1. Lu-Ni-Al compound LuNiAl₂ [Cmcm, no. 63], (0 0 1) surface plane, d_slab = 13.5 Å: LDA density of states within about 0.2 eV of the Fermi level 0.593 states/eV per atom
2. B20 ruthenium monosilicide, Ir_Ru center, 12.5% Ir doping: r²SCAN net spin moment of the cell 1 μB, largest spin moment on one atom 0.150 μB
3. KFeSSe [P2, no. 3], neutral V_Fe center (site 2 of 2), 48 atoms/cell: MN15 net spin moment of the cell 4 μB, largest spin moment on one atom 3.581 μB
4. ordered Sn₀.₄₃₇₅Ge₀.₃₁₂₅Si₀.₂₅ [P1, no. 1], neutral Sn_Ge center (next to 1 Ge and 3 Sn), 32 atoms/cell: PBEsol mean outward shift of the defect site's first shell of neighbours 0.122 Å, largest shift of a host atom 0.276 Å